Task: estimate the DFT (PBEsol) result for Ti4PN2S (space group P-6m2).
Answer: resistivity at 300 K 19 μΩ cm

Q: What does PET-OMat-S (machine-learned potential) give for CaCd$_{3}$ZnTe$_{5}$ (space group #160)?
A: The formation energy is -0.6 eV/atom.

Q: What does optPBE-vdW give for CoPd$_{2}$In$_{2}$ (space group #156)?
A: The formation energy is -0.1 eV/atom.

Q: What does AM05 give for AuCoPd$_{2}$As$_{2}$ (space group #115)?
A: The magnetic moment is 0.2 μB/atom.

Task: estimate the DFT (PBEsol) result for ordered Ba$_{0.5}$Ca$_{0.5}$BiO$_{2}$I (space group #38) (+1% biaxial strain parallel to (001)).
Answer: energy relative to the unstrained cell 1.540 meV/atom and mean in-plane stress, positive in tension 1.076 GPa

Task: estimate the rev-vdW-DF2 result for Lu$_{3}$AsS$_{2}$ (space group #164).
Answer: volume 20 Å³/atom

Task: estimate the r2SCAN-L result for Hf$_{2}$Co (space group #140).
Answer: volume 18 Å³/atom

Q: What does DFT (PBEsol) give for BeCdZn$_{2}$Te$_{4}$ (space group #8)?
A: The static dielectric constant is 11.

Task: estimate the MACE-MPA-0 (machine-learned potential) result for TaPd (space group #51).
Answer: formation energy -0.3 eV/atom

Q: What does HSE06 hybrid DFT give for Ba2MgIn3 (space group Cm) (at 0.5 GPa)?
A: The calculated band gap is 0.0 eV.

Task: estimate the HSE06 hybrid DFT result for Ca$_{2}$Au$_{3}$Si (space group #166).
Answer: lowest optical phonon at the zone centre (negative if imaginary) 30.57 cm⁻¹

Task: estimate the r2SCAN meta-GGA result for Ni$_{6}$SiGa (space group #123).
Answer: volume 11 Å³/atom

Task: estimate the r2SCAN meta-GGA result for VAu$_{5}$ (space group #123) (remark: not the ground state; doubtful).
Answer: formation energy 0.0 eV/atom

Q: What does HSEsol give for Ge$_{9}$Si$_{5}$ (space group #160)?
A: The calculated band gap is 0.9 eV.

Q: What does HSEsol give for zirconium dialuminide (space group #191) (under uniaxial strain of -4.5% in the [1-100] direction, other dimensions fixed)?
A: The lowest optical phonon at the zone centre (negative if imaginary) is 148.7 cm⁻¹.

Task: estimate the DFT (PBEsol) result for K$_{2}$AgAs (space group #63) (remark: doubtful).
Answer: static dielectric constant 12